Calculated properties

We ran harmonic transition-state theory on optB88-vdW//rev-vdW-DF2 on the surface reaction BHF_ads → BH_ads + F_ads on single-crystal Ir(100) (remark: the same calculation in rev-vdW-DF2 missed its lab check on barriers) and found that its log10 of the forward rate constant in s⁻¹ (200 °C) is 4.2, its log10 of the forward rate constant in s⁻¹ (300 °C) is 5.5, its log10 of the forward rate constant in s⁻¹ (400 °C) is 6.5 and its log10 of the backward rate constant in s⁻¹ (300 °C, per site at unit coverages) is 6.6.